Simulation summary

the gas-phase dissociation Rh(allyl)(CO)3⁺ → Rh(allyl)(CO)2⁺ + CO by ωB97M-V//ωB97X-D3(BJ) (remark: not checked against measurements; far from the other functionals) → dissociation energy D_0 0.72 eV